DFT results

## Al2GeNi4Si5 (No. 1)
LDA results
remark: doubtful: it includes the strain energy of another functional's geometry
mixing energy relative to Ni2AlGe3 and Ni2AlSi3 in the C2221 structure: 3.376 meV per atom